{"compound": "monoclinic ZrO2, space group P21/c", "system": "clamped to the polar phase's (011) plane at -2% biaxial strain, in its own lowest orientation", "method": "HSE06 on r2SCAN+rVV10 geometries", "remark": "not checked against measurements", "energy relative to the polar orthorhombic Pca2_1 film [meV per formula unit]": -60.8}
{"compound": "ZrO2 with the monoclinic P21/c structure, La acceptors on 6.25% of the cation sublattice, O-site vacancies (1.56%) providing charge compensation", "system": "clamped to the polar phase's (001) plane at +1% biaxial strain, in its own lowest orientation, one quasi-random Zr30La2O63 cell", "method": "HSE06 on r2SCAN+rVV10 geometries", "remark": "not checked against measurements", "energy relative to the polar orthorhombic Pca2_1 film [meV per formula unit]": -30.1}
{"compound": "antipolar orthorhombic (Pbca) Hf0.5Zr0.5O2 with N on 3.12% of the anion sites and compensating vacancies on 1.56% of the O sites", "system": "clamped to the polar phase's (001) plane at 0% biaxial strain, in its own lowest orientation, one quasi-random Hf16Zr16O61N2 cell", "method": "PBEsol", "remark": "not checked against measurements", "energy relative to the polar orthorhombic Pca2_1 film [meV per formula unit]": -9.6}